When Al on Ge's site in α-quartz GeO2 (space group P3121) (net spin 2 μB at charge +1 and 1 μB at charge 0, in a metastable form at charge 0) is calculated with HISS + one-dimensional multiphonon theory with HSE06 coupling (remark: the carrier changes its orbital on the way; from an extrapolated curve; near or past the s-wave limit, so it only shows fast capture; such values missed their lab check badly, and real capture can be far faster), the σp(T = 300 K) for direct multiphonon capture of a hole at a defect of charge 0 is 1.3e-14 cm².
When Ca on Ga's site next to P on N's site in wurtzite GaN (space group P63mc) (net spin 1 μB at charge +2 and 0 μB at charge +1, in a metastable form at charge +2) is calculated with DD-r²SCAN + one-dimensional multiphonon theory with HSE06 coupling (remark: it has rearranged away from the named sites; one charge is never the lowest (negative U); such values missed their lab check badly, and real capture can be far faster), the σp(T = 300 K) for direct multiphonon capture of a hole at a defect of charge +1 is 8.3e-18 cm².
When the complex formed by silicon on the gallium site and a vacancy on the gallium sublattice (Si_Ga–V_Ga) in IGZO (space group P2/m) (cation-ordered cell, M = 1 μB at charge -1, M = 0 μB at charge -2, metastable structure in charge state -1) is calculated with HISS + one-dimensional multiphonon theory with HSE06 coupling (remark: one charge is never the lowest (negative U); such values missed their lab check badly, and real capture can be far faster), the direct non-radiative multiphonon capture cross-section for electrons at 300 K, defect initially in charge state -1 is 2.4e-18 cm².
We ran HSE06 + one-dimensional multiphonon theory on a vacancy on the oxygen sublattice (V_O) in ceria (CeO2) (space group Fm-3m) (M_tot = 0 μ_B at q = +2, M_tot = 1 μ_B at q = +1) (remark: near or past the s-wave limit, so it only shows fast capture; such values missed their lab check badly, and real capture can be far faster) and found that its direct non-radiative multiphonon capture cross-section for electrons at 300 K, defect initially in charge state +2 is 2.1e-13 cm², its direct non-radiative multiphonon capture cross-section for electrons at 150 K, defect initially in charge state +2 is 4.4e-13 cm², its direct non-radiative multiphonon capture cross-section for electrons at 450 K, defect initially in charge state +2 is 1.3e-13 cm², its nonradiative electron capture coefficient at 300 K, direct multiphonon emission, for a center initially in charge state +2 is 1.2e-06 cm³/s and its apparent activation energy for thermally activated electron capture, from σn(T) near 300 K, capture at charge +2 is -0.03 eV.
When Cr on La's site in hexagonal La2O3 (space group P-3m1) (net spin 1 μB at charge +4 and 0 μB at charge +3) is calculated with DD-r²SCAN + one-dimensional multiphonon theory with HSE06 coupling (remark: an unsure charge correction; the host also self-traps holes; the repulsion is overstated; such values missed their lab check badly, and real capture can be far faster), the σp(T = 300 K) for direct multiphonon capture of a hole at a defect of charge +3 is 7.2e-20 cm².
We ran r²SCAN + one-dimensional multiphonon theory with HSE06 coupling on Au on Zn's site in zinc-blende ZnSe (space group F-43m) (net spin 2 μB at charge +1 and 1 μB at charge 0) (remark: such values missed their lab check badly, and real capture can be far faster) and found that its σp(T = 300 K) for direct multiphonon capture of a hole at a defect of charge 0 is 1e-14 cm².
When Ge on B's site in cubic BAs (space group F-43m) (net spin 0 μB at charge +1 and 1 μB at charge 0) is calculated with r²SCAN + one-dimensional multiphonon theory with HSE06 coupling (remark: one charge would lose its carrier to a band; other routes probably dominate; such values missed their lab check badly, and real capture can be far faster), the direct non-radiative multiphonon capture cross-section for electrons at 300 K, defect initially in charge state +1 is 1.6e-14 cm².
We ran HSE06 + one-dimensional multiphonon theory on carbon on the oxygen site (C_O) in zinc oxide (M_tot = 3 μ_B at q = +1, M_tot = 2 μ_B at q = 0) (remark: one charge is never the lowest (negative U); such values missed their lab check badly, and real capture can be far faster) and found that its σp(T = 300 K) for direct multiphonon capture of a hole at a defect of charge 0 is 6.5e-16 cm², its σp(T = 150 K) for direct multiphonon capture of a hole at a defect of charge 0 is 3.7e-16 cm², its σp(T = 450 K) for direct multiphonon capture of a hole at a defect of charge 0 is 1.1e-15 cm², its hole trapping coefficient at 300 K via direct multiphonon emission, trap charge state 0 prior to capture is 5.8e-09 cm³/s and its local Arrhenius activation energy of the cross-section for capturing a hole at charge 0, near 300 K is 0.03 eV.
When C on N's site next to a vacancy of Al in wurtzite AlN (space group P63mc) (net spin 1 μB at charge -1 and 0 μB at charge -2) is calculated with HISS + one-dimensional multiphonon theory with HSE06 coupling (remark: one charge is never the lowest (negative U); from an extrapolated curve; other routes probably dominate; such values missed their lab check badly, and real capture can be far faster), the σp(T = 300 K) for direct multiphonon capture of a hole at a defect of charge -2 is 1.9e-22 cm².
We ran HISS + one-dimensional multiphonon theory with HSE06 coupling on a vacancy on the titanium sublattice (V_Ti) in tetragonal strontium titanate (total magnetization (μB): 1 for q = -1, 0 for q = -2, metastable minimum for q = -2) (remark: one charge is never the lowest (negative U); depends on the cell's size; may include a distortion of the host itself; other routes probably dominate; depends on where the coupling is taken; such values missed their lab check badly, and real capture can be far faster) and found that its σp(T = 300 K) for direct multiphonon capture of a hole at a defect of charge -2 is 3.8e-18 cm².
When As on Si's site next to interstitial H in 4H-SiC (space group P63mc) (on the quasi-cubic site of Si, net spin 0 μB at charge +2 and 1 μB at charge +1, in a metastable form at charge +2) is calculated with HSE06 + one-dimensional multiphonon theory (remark: one charge is never the lowest (negative U); the pair isn't bound at some charges; the carrier changes its orbital on the way; one vibration describes it poorly; such values missed their lab check badly, and real capture can be far faster), the σp(T = 300 K) for direct multiphonon capture of a hole at a defect of charge +1 is 3.5e-19 cm², the σp(T = 150 K) for direct multiphonon capture of a hole at a defect of charge +1 is 6e-20 cm², the σp(T = 450 K) for direct multiphonon capture of a hole at a defect of charge +1 is 7.8e-19 cm², the hole trapping coefficient at 300 K via direct multiphonon emission, trap charge state +1 prior to capture is 3.2e-12 cm³/s and the local Arrhenius activation energy of the cross-section for capturing a hole at charge +1, near 300 K is 0.06 eV.
When the complex formed by sulfur on the oxygen site and a vacancy on the oxygen sublattice (S_O–V_O) in beta-gallium oxide (O sites with 3 Ga ligands, mean bond length 1.91 Å, and 3 Ga ligands, mean bond length 1.91 Å, net spin moment 0 μB when the charge is +2 and 1 μB when it is +1, metastable geometry at charge +2) is calculated with r²SCAN + one-dimensional multiphonon theory with HSE06 coupling (remark: one charge is never the lowest (negative U); one vibration describes it poorly; from an extrapolated curve; such values missed their lab check badly, and real capture can be far faster), the direct non-radiative multiphonon capture cross-section for electrons at 300 K, defect initially in charge state +2 is 4.7e-14 cm².
We ran HISS + one-dimensional multiphonon theory with HSE06 coupling on nitrogen on the oxygen site (N_O) in C-type yttrium oxide (M_tot = 1 μ_B at q = 0, M_tot = 0 μ_B at q = -1) (remark: such values missed their lab check badly, and real capture can be far faster) and found that its direct non-radiative multiphonon capture cross-section for electrons at 300 K, defect initially in charge state 0 is 1.2e-24 cm².
We ran HSE06 + one-dimensional multiphonon theory on silicon on the aluminum site (Si_Al) in θ-alumina (4-fold O-coordinated Al site, mean distance 1.77 Å, total magnetic moment 0 μB for q = +1 and 1 μB for q = 0) (remark: one charge is never the lowest (negative U); from an extrapolated curve; other routes probably dominate; such values missed their lab check badly, and real capture can be far faster) and found that its direct non-radiative multiphonon capture cross-section for electrons at 300 K, defect initially in charge state +1 is 2e-18 cm², its direct non-radiative multiphonon capture cross-section for electrons at 150 K, defect initially in charge state +1 is 8.9e-21 cm², its direct non-radiative multiphonon capture cross-section for electrons at 450 K, defect initially in charge state +1 is 5.8e-17 cm², its nonradiative electron capture coefficient at 300 K, direct multiphonon emission, for a center initially in charge state +1 is 3.8e-11 cm³/s and its apparent activation energy for thermally activated electron capture, from σn(T) near 300 K, capture at charge +1 is 0.23 eV.
When Bi on Si's site next to interstitial Cl in diamond cubic Si (space group Fd-3m) (net spin 0 μB at charge +2 and 1 μB at charge +1) is calculated with r²SCAN + one-dimensional multiphonon theory with HSE06 coupling (remark: one charge is never the lowest (negative U); the pair isn't bound at some charges; such values missed their lab check badly, and real capture can be far faster), the σp(T = 300 K) for direct multiphonon capture of a hole at a defect of charge +1 is 1e-17 cm².
When the complex formed by a substitutional sulfur impurity and a substitutional tin impurity (S_Ge–Sn_Ge) in germanium (M_tot = 1 μ_B at q = +1, M_tot = 0 μ_B at q = 0) is calculated with HISS + one-dimensional multiphonon theory with HSE06 coupling (remark: it has rearranged away from the named sites; one vibration describes it poorly; such values missed their lab check badly, and real capture can be far faster), the σp(T = 300 K) for direct multiphonon capture of a hole at a defect of charge 0 is 3.8e-14 cm².